Calculated properties

| compound | symmetry | case | theory | atomic volume [Å^3/atom] |
|---|---|---|---|---|
| tetragonal In4P2SbAs | P-4m2, tetragonal | 2 + 2 superlattice | GGA-PBEsol | 28.3 |